DFT results

low-density a-InGaZnO4 (ρ = 5.53 g/cm³), In atom (bonded to 4 O; to 5 O without the defect; 3.86 Å from the defect) at interstitial H (charge -1; as H on metal; nearest metals Ga at 1.6 Å, Zn at 1.7 Å, Ga at 3.1 Å, Ga at 3.1 Å and Ga at 3.1 Å); LAK on r2SCAN geometries (remark: such values missed their lab check, which had only other elements; a learned potential made the glass; usually not the lowest form at this charge); ¹¹⁵In NQCC (C_Q) 262 MHz
ruthenium (space group No. 194), vacancy-mediated silicon diffusion, Ru-site substitutional–vacancy pair, vacancy also on the Ru site; PBEsol on r2SCAN geometries (remark: the same calculation in r2SCAN missed its lab check on differences between solutes); activation energy of diffusion with equilibrium vacancies 4.56 eV; extrinsic diffusion activation energy (fixed vacancy concentration) 1.52 eV
surface reaction Rh(CH2CHCH2)3(ads) + O(ads) → Rh(CH2CHCH2)2(ads) + CH2CHCH2O(ads) on Rh(111) bearing 10.2 preadsorbed O per nm², supercell area of 1.57 nm²; r2SCAN+rVV10//rev-vdW-DF2 (remark: the same calculation in rev-vdW-DF2 missed its lab check on clean surfaces' barriers; only an estimate, as no saddle converged; the slab's lower magnetic state isn't used); barrier height from the separately adsorbed reactants 1.21 eV
a-In-Ga-O (cation ratio In:Ga = 1:5), Ga atom (neighbours O at 1.91, 1.92, 1.94, 1.96 and 1.97 Å; nearest metal Ga at 3.15 Å; 4.36 Å from the defect) at an O vacancy (charge +1; the missing O was bonded to 4 Ga; nearest metals Ga at 1.9 Å, Ga at 2.2 Å, Ga at 2.3 Å, Ga at 2.4 Å and Ga at 3.5 Å); LAK on r2SCAN geometries (remark: a learned potential made the glass; it may ionize in a larger cell; this form is never the stable one in HSE06); l = 0 component of the spin population in the atom's PAW augmentation sphere 0.008 electrons; p-projected spin density integrated over the atomic PAW sphere 0.003 electrons; nd↑ − nd↓ in the atom's PAW sphere 0.001 electrons